Computed values

* amorphous In-Ga-Zn oxide (In:Ga:Zn = 1:3:2), Ga atom (bonded to 4 O; 3.67 Å from the defect) at interstitial H (charge -1; as a hydroxyl; nearest metals Ga at 2.4 Å, Zn at 2.5 Å, In at 3.1 Å, Ga at 3.4 Å and Zn at 3.7 Å): DFT (r2SCAN) (remark: not checked against measurements; a learned potential made the glass; it may ionize in a larger cell; metals trap two of the electrons, and in HSE06 such forms are almost never as stable as charge +1; without the cell's charged background, about 0.2 eV higher per unit of positive charge; with the core hole its sign may differ) initial-state Ga 1s binding-energy shift (relative to its element's mean in the defect-free film) 0.20 eV, initial-state Ga 1s binding-energy shift (relative to the same atom without the defect) 0.00 eV
* amorphous InGaZnO4 (cooled at 3 K/ps), Ga atom (bonded to 4 O; 3.60 Å from the defect) at an O vacancy (charge 0; the missing O was bonded to 2 In, 1 Ga and 1 Zn; nearest metals Zn at 1.5 Å, In at 1.9 Å, Ga at 2.1 Å, In at 3.0 Å and Ga at 3.6 Å): DFT (r2SCAN) (remark: not checked against measurements; a learned potential made the glass; includes a lasting rearrangement of the glass; with the core hole its sign may differ) initial-state Ga 1s binding-energy shift (relative to its element's mean in the defect-free film) -0.01 eV, initial-state Ga 1s binding-energy shift (relative to the same atom without the defect) 0.08 eV
* amorphous indium gallium zinc oxide with an atomic ratio of In:Ga:Zn = 3:1:2, Ga atom (bonded to 4 O; 3.66 Å from the defect) at an O vacancy holding one H (charge +1; as H on metal; the missing O was bonded to 2 In and 2 Zn; nearest metals Zn at 1.8 Å, In at 2.1 Å, In at 2.5 Å, Zn at 2.6 Å and In at 3.1 Å): DFT (r2SCAN) (remark: not checked against measurements; a learned potential made the glass; without the cell's charged background, about 0.2 eV higher per unit of positive charge; with the core hole its sign may differ) initial-state Ga 1s binding-energy shift (relative to its element's mean in the defect-free film) -0.29 eV, initial-state Ga 1s binding-energy shift (relative to the same atom without the defect) -0.03 eV
* amorphous Ga2O3, Ga atom (bonded to 5 O; 2.49 Å from the defect) at interstitial H (charge +1; as a hydroxyl; nearest metals Ga at 2.4 Å, Ga at 2.5 Å, Ga at 2.6 Å, Ga at 2.7 Å and Ga at 3.2 Å): DFT (r2SCAN) (remark: not checked against measurements; a learned potential made the glass; without the cell's charged background, about 0.2 eV higher per unit of positive charge; with the core hole its sign may differ) initial-state Ga 1s binding-energy shift (relative to its element's mean in the defect-free film) 0.12 eV, initial-state Ga 1s binding-energy shift (relative to the same atom without the defect) 0.18 eV
* amorphous In-Ga-Zn oxide (In:Ga:Zn = 1:4:1), Ga atom (with a share of the trapped electrons; neighbours O at 1.91, 1.94, 2.10 and 2.25 Å; nearest metal Ga at 2.96 Å; 1.5 Å from the defect) at an O vacancy (charge 0; the missing O was bonded to 3 Ga; nearest metals Ga at 1.5 Å, Ga at 1.7 Å, Ga at 2.3 Å, Ga at 3.1 Å and Zn at 3.1 Å): DFT (r2SCAN) (remark: not checked against measurements; a learned potential made the glass; with the core hole its sign may differ) initial-state Ga 1s binding-energy shift (relative to its element's mean in the defect-free film) 0.18 eV, initial-state Ga 1s binding-energy shift (relative to the same atom without the defect) -0.02 eV
* amorphous In-Ga-Zn oxide (In:Ga:Zn = 2:1:1), Ga atom (neighbours O at 1.83, 1.87 and 1.89 Å; H at 1.60 Å; nearest metal Ga at 3.14 Å; 1.6 Å from the defect) at interstitial H (charge -1; as H on metal; nearest metals Ga at 1.6 Å, In at 2.1 Å, Ga at 2.9 Å, Ga at 3.3 Å and Ga at 3.7 Å): DFT (r2SCAN) (remark: not checked against measurements; a learned potential made the glass; usually not the lowest form at this charge; includes a lasting rearrangement of the glass; without the cell's charged background, about 0.2 eV higher per unit of positive charge; with the core hole its sign may differ) initial-state Ga 1s binding-energy shift (relative to its element's mean in the defect-free film) -0.17 eV, initial-state Ga 1s binding-energy shift (relative to the same atom without the defect) -0.23 eV
* amorphous Ga-Zn oxide (Ga:Zn = 2:1), Ga atom (bonded to 4 O; 3.16 Å from the defect) at an O vacancy holding two H (charge +2; as one H on metal and a hydroxyl; the missing O was bonded to 3 Ga; nearest metals Ga at 1.6 Å, Ga at 2.0 Å, Ga at 2.3 Å, Zn at 3.1 Å and Ga at 3.2 Å): DFT (r2SCAN) (remark: not checked against measurements; a learned potential made the glass; without the cell's charged background, about 0.2 eV higher per unit of positive charge; with the core hole its sign may differ) initial-state Ga 1s binding-energy shift (relative to its element's mean in the defect-free film) 0.05 eV, initial-state Ga 1s binding-energy shift (relative to the same atom without the defect) 0.03 eV
* amorphous indium gallium zinc oxide with an atomic ratio of In:Ga:Zn = 1:2:1, Ga atom (bonded to 4 O; 3.24 Å from the defect) at an O vacancy (charge +2; the missing O was bonded to 2 Ga and 1 Zn; nearest metals Zn at 2.2 Å, Ga at 2.3 Å, Ga at 2.3 Å, Ga at 3.0 Å and Ga at 3.2 Å): DFT (r2SCAN) (remark: not checked against measurements; a learned potential made the glass; without the cell's charged background, about 0.2 eV higher per unit of positive charge; with the core hole its sign may differ) initial-state Ga 1s binding-energy shift (relative to its element's mean in the defect-free film) 0.10 eV, initial-state Ga 1s binding-energy shift (relative to the same atom without the defect) 0.19 eV
* amorphous indium gallium zinc oxide with an atomic ratio of In:Ga:Zn = 2:3:1, Ga atom (bonded to 4 O; 3.84 Å from the defect) at an O vacancy holding one H (charge -1; as H on metal; the missing O was bonded to 2 In, 1 Ga and 1 Zn; nearest metals In at 1.5 Å, In at 1.8 Å, In at 2.6 Å, In at 2.8 Å and Ga at 3.4 Å): DFT (r2SCAN) (remark: not checked against measurements; a learned potential made the glass; metals trap two of the electrons, and in HSE06 such forms are almost never as stable as charge +1; without the cell's charged background, about 0.2 eV higher per unit of positive charge; with the core hole its sign may differ) initial-state Ga 1s binding-energy shift (relative to its element's mean in the defect-free film) 0.15 eV, initial-state Ga 1s binding-energy shift (relative to the same atom without the defect) 0.17 eV
* amorphous In-Ga mixed oxide with a molar In-to-Ga ratio of 1:2, Ga atom (neighbours O at 1.84, 1.86, 1.88 and 1.89 Å; nearest metal Ga at 3.10 Å), defect-free, quenched sample 1: DFT (r2SCAN) (remark: not checked against measurements; a learned potential made the glass) initial-state Ga 1s binding-energy shift (relative to its element's mean in the defect-free film) 0.04 eV
* amorphous In-Ga mixed oxide with a molar In-to-Ga ratio of 1:1, Ga atom (bonded to 4 O; 4.00 Å from the defect) at an O vacancy (charge 0; the missing O was bonded to 2 In and 1 Ga; nearest metals Ga at 1.7 Å, In at 1.9 Å, In at 2.0 Å, Ga at 3.7 Å and In at 3.7 Å): DFT (r2SCAN) (remark: not checked against measurements; a learned potential made the glass; the structure isn't a minimum in HSE06; with the core hole its sign may differ) initial-state Ga 1s binding-energy shift (relative to its element's mean in the defect-free film) 0.04 eV, initial-state Ga 1s binding-energy shift (relative to the same atom without the defect) -0.03 eV
* amorphous Ga-Zn mixed oxide with a molar Ga-to-Zn ratio of 5:1, Ga atom (bonded to 5 O; 2.56 Å from the defect) at interstitial H (charge +1; as a hydroxyl; nearest metals Ga at 2.4 Å, Ga at 2.6 Å, Ga at 2.6 Å, Ga at 2.8 Å and Ga at 3.4 Å): DFT (r2SCAN) (remark: not checked against measurements; a learned potential made the glass; includes a lasting rearrangement of the glass; without the cell's charged background, about 0.2 eV higher per unit of positive charge; with the core hole its sign may differ) initial-state Ga 1s binding-energy shift (relative to its element's mean in the defect-free film) 0.11 eV, initial-state Ga 1s binding-energy shift (relative to the same atom without the defect) 0.09 eV